Simulation summary

crystal, case, theory, remark, "slab excess energy over the equally strained bulk, divided by the combined area of both faces [J m-2]", energy with respect to strain-free monoclinic bulk (P21/c) [meV per cation], magnitude of the vacuum-level step across the film [eV]
a free-standing (100) film of 8 cation layers cut from tetragonal (P42/nmc) ZrO2, "indexed on a 3.6 × 3.6 × 5.2 Å cell, at -1.5% biaxial strain, bare", r2SCAN on r2SCAN+rVV10 geometries, "not checked against measurements; the film left that phase as it relaxed, and what it became depends on the search", 1.317, 473.9, 0.00